DFT results

crystal & symmetry & case & functional & remark & result \\
\hline
indium zinc oxide (amorphous, 1 In per 2 Zn) & - & Zn atom (neighbours O at 1.94, 1.98 and 1.99 Å; H at 1.67 Å; nearest metal Zn at 2.98 Å; 1.67 Å from the defect) at an O vacancy holding one H (charge -1; as H on metal; the missing O was bonded to 3 In and 1 Zn; nearest metals In at 2.2 Å, In at 2.2 Å, Zn at 2.3 Å, In at 2.3 Å and In at 3.1 Å) & HSE06 ΔSCF on r2SCAN geometries & not checked against measurements; a learned potential made the glass; it may ionize in a larger cell; metals trap two of the electrons, and in HSE06 such forms are almost never as stable as charge +1; without the cell's charged background, about 0.2 eV higher per unit of positive charge & Zn 2p XPS binding energy shift vs. the mean over Zn atoms in the defect-free film -0.08 eV \\
tin-doped anatase TiO$_{2}$ (I41/amd), 3.12% Ti-site substitution, 9.1×10²⁰ cm⁻³ & - & periodic array of neutral dopants, at the undoped r2SCAN lattice, no spin-orbit coupling & LAK on r2SCAN geometries & not checked against measurements & ratio of free-carrier concentration in the host bands to dopant concentration 0.00 \\
In-Ga-Zn oxide (amorphous, 1:3:6 metal atomic ratio) & - & O atom (bonded to 1 In and 3 Zn; to 1 In and 2 Zn without the defect; 2.55 Å from the defect) at an O vacancy holding one H (charge -1; as H on metal; the missing O was bonded to 1 In, 1 Ga and 2 Zn; nearest metals Zn at 1.5 Å, Ga at 1.7 Å, Zn at 2.0 Å, In at 2.6 Å and Ga at 3.5 Å) & r2SCAN & not checked against measurements; a learned potential made the glass; metals trap two of the electrons, and in HSE06 such forms are almost never as stable as charge +1; without the cell's charged background, about 0.2 eV higher per unit of positive charge; with the core hole its sign may differ & initial-state chemical shift of the O 1s binding energy from its mean in the defect-free film -0.30 eV; initial-state oxygen 1s core-electron binding energy minus that of the same atom without the defect 0.38 eV \\
boron nitride & F$\bar{4}$3m & N primary knock-on atom (PKA), bonded to 4 B, 184-atom cell at 0 K, kicked along [0.17 -1 0.01], 48° from pointing at a bonded neighbour, on a line that passes 0.6 Å from the N atom 3.6 Å ahead & r2SCAN molecular dynamics & not checked against measurements; from the kinematics of one head-on collision with a free atom & threshold Xe ion energy for any lasting displacement damage 81.5 eV; threshold electron energy for any lasting knock-on damage 157 keV \\
Mn replacing Sc at the coincidence heterointerface of Al$_{3}$Sc(111) and the N-terminated (111) face of TiN & - & substituting on the most open Sc site, one solute atom per 0.87 nm², matched at 1:4 surface cells, rotated by 0°, TiN strained by -3.4% and -3.4% & r2SCAN & not checked against measurements; an idealized interface, with no sites tried inside the TiN & E$_{seg}$ vs. substitutional solute in bulk Al$_{3}$Sc (E$_{seg}$ < 0: segregation favored) -0.28 eV \\
InAl$_{7}$N$_{8}$ & Cm & vanadium dopant on an In site, an ordered alloy & r2SCAN & - & shortest V–N separation, defect charge +2 1.84 angstrom; vanadium displacement from the lattice site in the +2 charge state 0.02 angstrom; shortest V–N separation, defect charge +1 1.89 angstrom; vanadium displacement from the lattice site in the +1 charge state 0.04 angstrom; shortest V–N separation, defect charge 0 1.97 angstrom; vanadium displacement from the lattice site in the 0 charge state 0.04 angstrom \\
gallium zinc oxide (amorphous, 1 Ga per 5 Zn) & - & O atom (bonded to 4 Zn; 2.28 Å from the defect) at an O vacancy (charge 0; the missing O was bonded to 1 Ga and 3 Zn; nearest metals Ga at 1.4 Å, Zn at 1.7 Å, Zn at 2.0 Å, Zn at 2.3 Å and Zn at 3.4 Å) & r2SCAN & not checked against measurements; a learned potential made the glass; with the core hole its sign may differ & initial-state chemical shift of the O 1s binding energy from its mean in the defect-free film 0.21 eV; initial-state oxygen 1s core-electron binding energy minus that of the same atom without the defect 0.56 eV \\
In-Ga-Zn oxide (amorphous, 2:3:1 metal atomic ratio) & - & O atom (of a hydroxyl; neighbours In at 2.18 Å (which has 6 O), In at 2.35 Å (6 O), In at 2.36 Å (6 O); H at 0.974 Å; 0.97 Å from the defect) at interstitial H (charge +1; as a hydroxyl; nearest metals In at 2.7 Å, In at 2.8 Å, In at 2.9 Å, In at 2.9 Å and In at 3.0 Å) & LAK with a full core hole on r2SCAN geometries & such values missed their lab check; a learned potential made the glass & chemical shift of the O K absorption edge onset vs. the same atom with the defect absent 2.43 eV; O K-edge XANES centroid shift (same atom, with defect minus without) 1.05 eV \\
bare Al(111) & - & ordered monolayer of the thiol C11H24S (R-SH → RS* + ½ H2, R = undecyl), 4.84 molecules per nm², 1 per cell & optB88-vdW on rev-vdW-DF2 geometries & not checked against measurements; a thicker slab binds a little more weakly & energy of reaction per attached molecule starting from the unfunctionalised substrate and the gas (negative if downhill) -2.42 eV \\
a regular Si atom (as a self-trapping site) near the interface of amorphous HfO2 on amorphous SiO2 & - & 2.2 Å into the amorphous SiO2 from interface 1, at a site bonded to 4 O & HISS & one site in one model; the same calculation in HSE06 missed its lab check & 0/-2 CTL referenced to the VBM of amorphous HfO$_{2}$ 6.34 eV \\
wurtzite aluminum nitride & - & $\mathrm{Fe_{i}}$ defect, charge +3, 1 unpaired electron, no free-carrier scattering, averaged over directions & r2SCAN + T-matrix and Boltzmann transport & this method missed its lab check on dopants that give free carriers; the defect's scattering is probably a little low; leaves out scattering by the defect's spin or reorientation & critical defect density n$_{c}$ for a 10% loss of lattice thermal conductivity (LTC) at 300 K 5.7e+18 per cm³; critical defect density n$_{c}$ for a 50% loss of lattice thermal conductivity (LTC) at 300 K 7.4e+19 per cm³ \\
the reaction Ir(acac)3* → Ir(CH3C(O)CC(CH3)O)(acac)2* + H* on Ir(111) precovered with 3.7 CH3 per nm² & - & 1.61 nm² cell, acac: acetylacetonate & rev-vdW-DF2 & this method missed its lab check on clean surfaces' barriers; any barrier to entering the layer is left out & transition-state energy relative to the gas-phase reactant -1.06 eV \\
(0001)-oriented α-Al$_{2}$O$_{3}$ with a hydroxylated surface (15.3 bridging OH sites/nm²) & - & band of the antisymmetric Si-C stretch of CH3 bonded to Si (mixed with the Al-O stretch of OH bonded to two Al; 2 modes per cell) at the reacting site before the step O-SiMe3* + Al2Me6 → O-Al2Me5* + SiMe4 (earlier: SiMe3(NMe2) binds at O-H and loses NMe2 as HNMe2), 1.4 nm² cell & r2SCAN+rVV10 & - & d$_{avg}$ of the bonds involved in the stretching mode 1.881 angstrom; Cartesian harmonic force constant k coupling the two atoms along their bond 13.9 eV/Å²; weight of the assigned motion in the band 45 % \\
amorphous In-Ga-Zn oxide (In:Ga:Zn = 1:4:1) & - & O atom (bonded to 1 In and 2 Ga; 2.80 Å from the defect) at interstitial H (charge -1; as H on metal; nearest metals In at 1.8 Å, In at 3.0 Å, Ga at 3.1 Å, Ga at 3.2 Å and Ga at 3.2 Å) & r2SCAN & such values missed their lab check; a learned potential made the glass; usually not the lowest form at this charge; includes a lasting rearrangement of the glass & ¹⁷O quadrupolar coupling constant C_Q 5.78 MHz; electric field gradient asymmetry parameter 0.30 \\
AlN (wurtzite), Ca content 8.33% and Ti content 8.33% of cation sites & - & (0001) film at +2% biaxial strain, one quasi-random Al40Ca4Ti4N48 cell, lowest unconstrained path found for polarization reversal in 48 formula units & HSE06 on r2SCAN+rVV10 geometries & not checked against measurements & polarization switching barrier 62.7 meV per formula unit \\
rhodium metal & Fm$\bar{3}$m & molybdenum impurity atom on the (111) facet, unreconstructed, with the B step (close-packed, with a triangular microfacet), on the vicinal (332) surface with terraces 12.3 Å wide, one Mo per 8.0 Å of step, with Mo as an adatom on the terrace, in an hcp hollow & PBEsol & - & Mo magnetic moment 0.0 Bohr magnetons \\
CF$_{2}$ on an otherwise clean Ag(111) surface & - & coverage 0.87 per nm², intact & r2SCAN+rVV10 & - & net Bader charge of the adsorbate -0.30 e; change in surface work function due to the adsorbate 0.11 eV \\
Ga$_{7}$AlAs$_{8}$ & F$\bar{4}$3m & $\mathrm{Ru_{Ga}}$ defect, an ordered alloy, on the 4a site with 4 As neighbours at a mean 2.46 Å, in the growth that favours it most, with chemical potentials relative to the elements of -0.6 eV for Ru and -0.53 eV for Ga & r2SCAN with HSE06 band edges & not checked against measurements & ΔE$_{f}$(q = +1) with the Fermi energy at the VBM 1.59 eV; ΔE$_{f}$(q = 0) with the Fermi energy at the VBM 2.32 eV; ΔE$_{f}$(q = -1) with the Fermi energy at the VBM 3.65 eV; midgap formation energy 2.32 eV \\
indium zinc oxide (amorphous, 2 In per 1 Zn) & - & Zn atom (with a share of the trapped electrons; neighbours O at 1.95, 1.99 and 2.13 Å; nearest metal In at 2.60 Å; 3.48 Å from the defect) at interstitial H (charge -1; as a hydroxyl; nearest metals Zn at 2.4 Å, In at 2.8 Å, In at 2.9 Å, In at 3.0 Å and In at 3.1 Å) & r2SCAN & such values missed their lab check; a learned potential made the glass; metals trap two of the electrons, and in HSE06 such forms are almost never as stable as charge +1 & QCC C_Q for Zn-67 28.6 MHz; electric field gradient asymmetry parameter 0.46 \\
an extra Hf atom in hydrogenated amorphous silicon nitride (SiN:H) with 20% H & - & charge +1, Fermi level at mid-gap, mean over cells' lowest sites & r2SCAN & not checked against measurements; the glass is a bond-switching model; charge or spin leaves the guest in some cells; the glass settled further in some cells & solution energy with respect to elemental bulk Hf 0.72 eV; formation energy with μ_Hf set to the energy of an isolated Hf atom -5.64 eV \\
m-zirconium dioxide & - & $\mathrm{Ga_{Zr}}$-$\mathrm{C_{O}}$ associate, charge +2, spin 1/2, on the O site with 3 Zr at a mean 2.09 Å, about C1 symmetry, nucleus: Zr with 7 O at 2.05 to 2.30 Å, 3.47 Å from the atom with the most spin & PBEsol on HSE06 geometries & the isotropic part is numerically unsure by about 3 MHz; the isotropic part lacks core polarization & a$_{iso}$(⁹¹Zr) -13.0 MHz \\
Li atom occupying an Ti site in amorphous Ru$_{50}$Ti$_{50}$ & - & mean over sites & PBEsol on r2SCAN geometries & not checked against measurements; a learned potential made the glass; only 1 site gave a value & ΔE$_{sub}$, reference: bulk Li, bulk Ti 1.39 eV \\
wurtzite gallium nitride & - & $\mathrm{Fe_{i}}$ defect, net spin 4 μB at charge +2 and 3 μB at charge +1 & HSE06 & - & (+2/+1) double donor level above the valence band 1.81 eV; (+2/+1) double donor level below the conduction band 1.40 eV \\
the gas-phase protolysis MoO2I2 + (CH3)3CNH2 → MoO2((CH3)3CNH)I + HI & - & - & PW6B95-D3(BJ)//ωB97X-D3(BJ) & the same calculation in ωB97M-V missed its lab check on activation energies & activation enthalpy ΔH‡ at 298 K for the singlet pathway from isolated reactants 37.5 kJ mol⁻¹ \\